Simulation summary

HSE06 run on MnAsS4, As-site Si (Si(As)) in a sheet, 1-in-6 replacement finished: electron work function = 5.76 eV
optB88-vdW run on trigonal TiWN2(11-20) slab (P3m1, trigonal), 7.6 Å thick film finished: electron work function = 4.01 eV
EAM (force field) run on rhombohedral Ag3Al4 (R-3m, rhombohedral) (remark: doubtful: it relaxed to a cell whose proportions differ from the given one's by over 8%) finished: modulus of rigidity (Hill average) = 29.67 GPa, VRH Young's modulus = 80.85 GPa, c11 = 143.2 GPa, c12 = 79.18 GPa, c13 = 72.17 GPa, c33 = 147.7 GPa
HSE06 run on tetragonal Ga2Al3N4P (I-4m2, tetragonal), N-site C (C(N)) (next to 4 Al), 1-in-20 replacement finished: substitution energy E_sub = 3.16 eV
PBEsol run on La2ZrO5 (Cmcm), Y substituting for La, 1 in 8 finished: substitution energy E_sub = -0.33 eV
HISS run on tetragonal PdAg8(100) slab (I4/mmm, tetragonal), 8.6 Å thick film (remark: doubtful: it includes the strain energy of another functional's geometry) finished: surface energy γ = 0.98 J m-2
PBEsol run on rhombohedral Sc2MnTiO6 (R3, rhombohedral), Mn-site Cr (Cr(Mn)), 1-in-4 replacement finished: net spin magnetic moment per cell = 19 μ_B, maximum spin magnetic moment on a single atom = 4.002 μ_B
r2SCAN run on rhombohedral Ca2AgO6At (R3, rhombohedral), At-site Te (Te(At)), 1-in-4 replacement finished: unit cell dimension a = 5.752 Å, cell length c = 14.68 Å, ⟨d⟩ from the doped site to its 6 NNs = 1.943 Å, relative change in volume per atom = -2.221 %
r2SCAN run on TaNb3W3 (Cmcm) finished: avg. distance from Nb to its 14 NNs = 3.001 Å
r2SCAN run on orthorhombic Ta2Ru3Co3 (Pmm2, orthorhombic) finished: DOS near EF (about ±0.4 eV) = 1.045 states/eV per atom
r2SCAN run on orthorhombic SrHN(001) slab (Cmcm, orthorhombic), 16.3 Å thick film finished: E_vac − E_VBM = 2.70 eV
PBEsol run on tetragonal LuFeNO(110) slab (P4/mmm, tetragonal), 9.2 Å thick film finished: net magnetic moment μ = 0.97 μ_B/atom
PBEsol run on monoclinic Mg3Sc5MnSi6 (C2/m, monoclinic), well-separated dopants finished: DOS near EF (about ±0.4 eV) = 0.483 states/eV per atom, spin polarisation of the electronic states near the Fermi level = 0.47 %, net spin magnetic moment per cell = 6.479 μ_B, maximum spin magnetic moment on a single atom = 3.280 μ_B, pair interaction energy E_int (negative values indicate attraction) = -0.155 eV
revPBE0 run on In2Ga3As2Sb3 (Cm), N substituting for As (next to 4 Ga), 1 in 6 (remark: doubtful) finished: calculated largest eigenvalue gap in the neighborhood of the Fermi level = 0.267 eV, calculated energy gap between occupied and unoccupied states = 0.267 eV
SOGGA run on tetragonal Ni5CuAl4 (P4/mmm, tetragonal) (remark: doubtful: it includes the strain energy of another functional's geometry) finished: ΔHf = -0.55 eV/atom
HSE12s run on Nb8Ir (I4/mmm), (110) surface, 20.5 Å film finished: DOS near EF (about ±0.2 eV) = 0.751 states/eV per atom